At the PET-MAD-S 1.6 (machine-learned potential) level, SnSi3Ge3C (space group #8) shows a VRH shear modulus G of 47.72 GPa, a Hill-averaged Young's modulus of 120.0 GPa, a Γ-point frequency of the computational cell's topmost phonon branch of 621.4 cm^-1, a polycrystalline Poisson's ratio ν (Hill average) of 0.257, an empirically estimated Vickers hardness of 7.205 GPa and a longitudinal acoustic velocity (polycrystalline average) of 5.653 km s⁻¹.
According to MACE-MPA-0 (machine-learned potential), W4Ti (space group #12) has a VRH shear modulus G of 117.1 GPa and a Hill-averaged Young's modulus of 310.4 GPa.
At the MACE-MPA-0 (machine-learned potential) level, PtCu4 (space group Immm) shows a VRH shear modulus G of 55.25 GPa, a Hill-averaged Young's modulus of 148.3 GPa, a polycrystalline Poisson's ratio ν (Hill average) of 0.342, a longitudinal acoustic velocity (polycrystalline average) of 4.442 km s⁻¹, a polycrystalline shear wave velocity of 2.179 km s⁻¹ and a Debye temperature (elastic) of 311.3 K.
According to AM05, Na3RbF4 (space group #221) has a VRH shear modulus G of 22.94 GPa, a Hill-averaged Young's modulus of 57.48 GPa, a Γ-point frequency of the computational cell's topmost phonon branch of 337.2 cm^-1, a polycrystalline Poisson's ratio ν (Hill average) of 0.253, a longitudinal acoustic velocity (polycrystalline average) of 4.862 km s⁻¹ and a polycrystalline shear wave velocity of 2.797 km s⁻¹.
According to SevenNet-l3i5 (machine-learned potential), InScGeSiO7 (space group #1) has a VRH shear modulus G of 53.88 GPa, a Hill-averaged Young's modulus of 143.1 GPa, a Γ-point frequency of the computational cell's topmost phonon branch of 1026 cm^-1, an enthalpy of mixing ΔH_mix from the Cm end members In2GeSiO7 and Sc2GeSiO7 of 3.867 meV atom⁻¹, a polycrystalline Poisson's ratio ν (Hill average) of 0.328 and a longitudinal acoustic velocity (polycrystalline average) of 6.883 km s⁻¹.
At the PBE level, CdZnLi4Cl8 (space group #216) shows a VRH shear modulus G of 11.39 GPa, a Hill-averaged Young's modulus of 30.35 GPa, a Γ-point frequency of the computational cell's topmost phonon branch of 335.7 cm^-1, an enthalpy of mixing ΔH_mix from the I41/amd end members Li2ZnCl4 and Li2CdCl4 of 3.491 meV atom⁻¹, a polycrystalline Poisson's ratio ν (Hill average) of 0.332 and a longitudinal acoustic velocity (polycrystalline average) of 4.085 km s⁻¹.
According to MACE-MPA-0 (machine-learned potential), Hg4Cd4Te7Se (space group #156) has a VRH shear modulus G of 12.54 GPa, a Hill-averaged Young's modulus of 33.49 GPa, a C11 of 53.17 GPa, a C12 of 29.55 GPa, a C13 of 20.52 GPa and a C33 of 57.77 GPa.
At the PET-OMat-S+D3(BJ) (machine-learned potential) level, WMoCa2O8 (space group #82) shows a VRH shear modulus G of 28.82 GPa, a Hill-averaged Young's modulus of 77.24 GPa, a Γ-point frequency of the computational cell's topmost phonon branch of 863.4 cm^-1, an enthalpy of mixing ΔH_mix from the I41/a end members CaWO4 and CaMoO4 of 0.560 meV atom⁻¹, a polycrystalline Poisson's ratio ν (Hill average) of 0.340 and a longitudinal acoustic velocity (polycrystalline average) of 4.805 km s⁻¹.
According to PBE+D3(BJ), Cd4SO3 (space group P-43m) (remark: doubtful) has a VRH shear modulus G of 13.04 GPa, a Hill-averaged Young's modulus of 37.31 GPa, a polycrystalline Poisson's ratio ν (Hill average) of 0.431, a longitudinal acoustic velocity (polycrystalline average) of 4.249 km s⁻¹, a polycrystalline shear wave velocity of 1.484 km s⁻¹ and a Debye temperature (elastic) of 189.6 K.
At the PET-OMAD-S (machine-learned potential) level, SnSi2CGe2 (space group #44) shows a VRH shear modulus G of 37.24 GPa and a Hill-averaged Young's modulus of 98.25 GPa.
According to MACE-MPA-0 (machine-learned potential), GeSn3Si2N8 (space group #6) has a VRH shear modulus G of 48.30 GPa, a Hill-averaged Young's modulus of 130.2 GPa, a Γ-point frequency of the computational cell's topmost phonon branch of 834.8 cm^-1, an enthalpy of mixing ΔH_mix from the Pm end members GeSi5N8 and GeSn5N8 of 41.46 meV atom⁻¹, a polycrystalline Poisson's ratio ν (Hill average) of 0.348 and an empirically estimated Vickers hardness of 7.293 GPa.
According to PET-OMat-S (machine-learned potential), Pb3Ta3SeS5 (space group #157) has a VRH shear modulus G of 20.09 GPa, a Hill-averaged Young's modulus of 54.43 GPa, a Γ-point frequency of the computational cell's topmost phonon branch of 372.8 cm^-1 and an enthalpy of mixing ΔH_mix from the P-6m2 end members TaPbSe2 and TaPbS2 of 1.306 meV atom⁻¹.
At the PET-OMat-S (machine-learned potential) level, Ga2InAl5P2As6 (space group #6) shows a VRH shear modulus G of 39.04 GPa, a Hill-averaged Young's modulus of 97.72 GPa, a Γ-point frequency of the computational cell's topmost phonon branch of 415.7 cm^-1, an enthalpy of mixing ΔH_mix from the Pm end members In3GaPAs3 and Al3GaPAs3 of 3.646 meV atom⁻¹, a polycrystalline Poisson's ratio ν (Hill average) of 0.251 and an empirically estimated Vickers hardness of 5.895 GPa.
At the PET-MAD-S 1.6 (machine-learned potential) level, TiZr2HfN4 (space group #123) shows a VRH shear modulus G of 135.4 GPa, a Hill-averaged Young's modulus of 337.7 GPa, a C11 of 506.5 GPa, a C12 of 79.09 GPa, a C13 of 80.89 GPa and a C33 of 510.6 GPa.
According to PET-OMat-S (machine-learned potential), AgCuSc2 (space group #225) has a VRH shear modulus G of 27.27 GPa, a Hill-averaged Young's modulus of 73.55 GPa, a Γ-point frequency of the computational cell's topmost phonon branch of 211.6 cm^-1, a polycrystalline Poisson's ratio ν (Hill average) of 0.349, a longitudinal acoustic velocity (polycrystalline average) of 4.512 km s⁻¹ and a polycrystalline shear wave velocity of 2.175 km s⁻¹.
According to MACE-MPA-0+D3(BJ) (machine-learned potential), SnGe2S6 (space group C2) has a VRH shear modulus G of 14.75 GPa, a Hill-averaged Young's modulus of 37.64 GPa, a Γ-point frequency of the computational cell's topmost phonon branch of 367.8 cm^-1, a polycrystalline Poisson's ratio ν (Hill average) of 0.275, a longitudinal acoustic velocity (polycrystalline average) of 3.661 km s⁻¹ and a polycrystalline shear wave velocity of 2.038 km s⁻¹.